Simulation summary

## Hf2B3 (space group Cmcm)
G0W0@r2SCAN results
excited-electron lifetime at 2 eV from one-shot GW: 14.5 fs
hot-electron inelastic mean free path at 2 eV calculated with G0W0: 10.1 nm
hot-electron inelastic mean free path at 5 eV calculated with G0W0: 2.2 nm
τ_h at 2 eV (G₀W₀): 8.9 fs
hole λ_inel (2 eV, G₀W₀): 2.9 nm